Calculated properties

Q: What does r2SCAN give for Rb6TeSF2 (space group Fm-3m)?
A: The mean electron mass is 0.29 m_e.

Q: What does HISS give for rhombohedral MgBi2Te4 (space group R-3m) (remark: doubtful)?
A: The mean electron mass is 0.16 m_e.

Task: estimate the PBEsol+U result for tetragonal Cu2ZnCl4 (space group I-42m).
Answer: mean electron mass 0.35 m_e

Task: estimate the LDA result for tetragonal Rb2K2OBr2 (space group I4/mmm).
Answer: mean electron mass 0.34 m_e

Q: What does MS0 give for rhombohedral Ba2SrV2O8 (space group R-3m)?
A: The mean electron mass is 2.00 m_e.

Q: What does PBEsol give for CrAsSe (space group P213)?
A: The mean electron mass is 0.39 m_e.

Task: estimate the PBEsol result for trigonal thallium nitrite (space group P3_121).
Answer: mean electron mass 0.99 m_e

Q: What does PBEsol give for triclinic AgAu3Hg4SeS3 (space group P1)?
A: The mean electron mass is 0.20 m_e.

Q: What does mTASK give for orthorhombic RbNaCdTe2 (space group Cccm)?
A: The mean electron mass is 1.10 m_e.

Task: estimate the LAK result for monoclinic Mg3HfTi2N6 (space group C2/m) (remark: doubtful).
Answer: mean electron mass 0.48 m_e

Q: What does TASK give for hexagonal potassium hexafluorohafnate (space group P-62m) (remark: doubtful)?
A: The mean electron mass is 2.88 m_e.

Task: estimate the r2SCAN result for Cu2HgSiS4 (space group I-42m).
Answer: mean electron mass 0.18 m_e

Q: What does rVV10 give for monoclinic BaSbO3 (space group C2/m) (remark: doubtful)?
A: The mean electron mass is 0.28 m_e.

Q: What does PBEsol give for monoclinic SrMgC4 (space group C2/m)?
A: The mean electron mass is 0.46 m_e.

Task: estimate the r2SCAN+D3(BJ) result for SnPt2S6 (space group C2/m).
Answer: mean electron mass 0.62 m_e

Task: estimate the rev-vdW-DF2 result for an isolated sheet of rhombohedral SiSb2Te4 (space group R-3m) (2-layer-thick film) (remark: doubtful: the gap is so narrow that the bands may be inverted).
Answer: mean electron mass 0.08 m_e